Calculated properties

## H/diamond(111), neutral S atom on C's site, 0.88 nm² cell
r²SCAN+rVV10 results
remark: this method missed its lab check; a carrier lies partly on the slab's underside; includes a rearrangement of the surface; its electronic state is in doubt
segregation energy from the eighth atomic layer to the second atomic layer (negative if favourable): -4.38 eV